## an adatom of W on free-standing monolayer WS2 (2H) under 4% biaxial tension
r²SCAN+rVV10 results
remark: a further charge may be stable
charge state with the lowest formation energy at midgap EF: 0.00 e

## one Al adatom on the S-terminated face of free-standing Janus WSSe monolayer (2H phase)
dielectric-dependent range-separated hybrid r²SCAN results
remark: a charge is only barely stable
charge state with the lowest formation energy at midgap EF: 1 e
most positive thermodynamically stable charge: 1 e
lowest stable charge state: -1 e

## 4% biaxially tensile-strained free-standing ML 2H-MoS2 containing one W_Mo defect
rev-vdW-DF2 results
charge state with the lowest formation energy at midgap EF: 0.00 e

## an adatom of Si on free-standing monolayer phosphorene
rev-vdW-DF2 results
charge state with the lowest formation energy at midgap EF: 0.00 e

## substitutional Pt on the S site in freestanding 1T-HfS2 monolayer
r²SCAN+rVV10 results
charge state with the lowest formation energy at midgap EF: 0.00 e

## adsorbed Pt adatom on a free-standing pentagonal PdSe2 sheet one layer thick
rev-vdW-DF2 results
charge state with the lowest formation energy at midgap EF: 0.00 e

## PZT 50/50 (R3m, #160), silver substitutional on titanium, Δμi = 0 for all elements, relative to the elemental phases
r²SCAN with HSE06 band edges results
remark: not checked against measurements
ground-state defect charge for EF − EV = Eg/2: -3 e

## Al on Se's site in free-standing monolayer InSe
HSE06 results
charge state with the lowest formation energy at midgap EF: 0.00 e
most positive thermodynamically stable charge: 1 e
lowest stable charge state: -1 e

## adjacent Fe-on-W and O-on-Se substitution pair in suspended monolayer 2H-WSe2
rev-vdW-DF2 results
charge state with the lowest formation energy at midgap EF: 0.00 e